When Ni₂ZnTi in Fm3̄m is calculated with LDA, the volume is 11.8 Å³ per atom.
When Co₄NiSi₁₀ in Immm (+1.6% biaxial strain in the (001) plane) is calculated with r2SCAN, the volume is 12.8 Å³ per atom.